Computed values

H12N6NiO4 (space group C2/m, no. 12) by rev-vdW-DF2 (remark: doubtful) => hole mass (harmonic mean over directions) 2.811 m_e
ZnO (space group P42/mnm), +3% biaxial strain in the (001) plane by r2SCAN => hole mass (harmonic mean over directions) 0.524 m_e, energy relative to the unstrained cell 9.951 meV/atom, mean in-plane stress, positive in tension 4.461 GPa [lab value: unstrained ZnO (wurtzite, P63mc): hole mass = 0.6 m_e (298 K)]
Cd2HgZnSe4 (space group Cm) by r2SCAN => hole mass (harmonic mean over directions) 0.457 m_e
O6Si2Sn (space group C2, no. 5) by PBEsol (remark: doubtful) => hole mass (harmonic mean over directions) 3.021 m_e
Zn3InScO6 (space group R3m), +3% uniaxial strain along [11-20], other dimensions held by r2SCAN => hole mass (harmonic mean over directions) 1.338 m_e, energy relative to the unstrained cell 7.960 meV/atom, uniaxial stress, positive in tension 6.815 GPa
Ga2Si2O7 (space group Fd-3m), at 6 GPa by rSCAN => hole mass (harmonic mean over directions) 1.470 m_e
Cl3I2Na5 (space group C2/m, no. 12), +0.5% biaxial strain in the (001) plane by PBE (remark: doubtful) => hole mass (harmonic mean over directions) 1.150 m_e
SnSiO4 (space group P-3m1) by SCAN => hole mass (harmonic mean over directions) 2.339 m_e
Ga2Te4Zn (space group I-4, no. 82), on the lattice of CdGa2Te4 by LDA => hole mass (harmonic mean over directions) 0.220 m_e
Ge2SeSnTe2 (space group P3m1, no. 156) by LDA (remark: doubtful: the gap is so narrow that the bands may be inverted) => hole mass (harmonic mean over directions) 0.096 m_e
GaInN2 (space group Cm, no. 8) by PBEsol => hole mass (harmonic mean over directions) 0.161 m_e
Al4SSeTe2 (space group P3m1, no. 156) by LDA => hole mass (harmonic mean over directions) 0.357 m_e
CdO8S2Sr (space group Amm2, no. 38), on the lattice of CaCdS2O8 by PBEsol (remark: doubtful) => hole mass (harmonic mean over directions) 3.175 m_e
Br4Li2Pd (space group P4/mmm, no. 123) by PBEsol => hole mass (harmonic mean over directions) 1.276 m_e
HfO4Zr (space group Pmmn, no. 59) by revTPSS (remark: doubtful) => hole mass (harmonic mean over directions) 1.552 m_e
HfWO5 (space group C2), +3.6% biaxial strain in the (100) plane by PBEsol (remark: doubtful) => hole mass (harmonic mean over directions) 3.035 m_e